First-principles data

MACE-MPA-0 (machine-learned potential) run on Ti2W3 in R-3m, +3% biaxial strain in the (0001) plane, other dimensions held finished: lowest optical phonon at the zone centre (negative if imaginary) = 125.7 cm⁻¹
r²SCAN run on CaHfF6 in Fm-3m finished: lowest optical phonon at the zone centre (negative if imaginary) = 18.42 cm⁻¹, mean electronic relative permittivity = 1.875, long-wavelength refractive index (mean over directions) = 1.369, birefringence (extraordinary less ordinary index) = 0.000